(010) MgZn₂S₃ surface (space group Imm2), 11.6 Å thick film / r²SCAN / VBM depth below vacuum: 6.72 eV